Simulation summary

A neutral P-on-Al antisite (site 2 of 3) in Ga2Al3P4As [Cm] (30-atom cell) was studied in DFT (r2SCAN), where its calculated largest gap near E_F equals 1.056 eV and its calculated energy of the lowest unoccupied state relative to the highest occupied state equals 0.347 eV.
Within DFT (PBEsol), trigonal ordered InP0.5Sb0.5 [P3m1] is found to have a volume of 30 Å³/atom.
A substitutional carbon impurity at the nitrogen site (next to 1 Al and 5 Sc) in orthorhombic ordered Sc0.75Al0.25N [Cmmm] (1-in-16 replacement) was studied in DFT (r2SCAN), where its ΔE_sub equals 4.3 eV.
Within DFT-LDA, cubic ordered Sn0.0625Si0.4375Ge0.5 [F-43m] is found to have a H_V (empirical estimate) of 8.206 GPa, a longitudinal wave velocity of the polycrystalline aggregate of 5.941 km/s, a speed of sound (shear waves, polycrystal) of 3.549 km/s, a Debye temperature Θ_D from the average sound velocity of 420.1 K and a hole effective mass (harmonic mean over directions) of 0.145 mₑ.
Within PW91, a (110)-oriented film of InBi (ca. 10 Å thick, outermost bismuth exchanged for phosphorus) is found to have a VBM depth below vacuum of 4.7 eV.
In3GaScAlN6 [Cm] was studied in rSCAN (remark: doubtful: it includes the strain energy of another functional's geometry), where its mixing energy relative to In3GaAl2N6 and In3GaSc2N6 in the Cm structure equals 15.15 meV/atom.
Within DFT (PBE), rhombohedral NaLiTaNbO6 [R3] (remark: doubtful: it includes the strain energy of another functional's geometry) is found to have a formation enthalpy of -2.6 eV/atom.
A (110)-oriented film of AlN (≈9-Å-thick layer) was studied in DFT (PBE), where its E_vac − E_CBM equals 3.5 eV.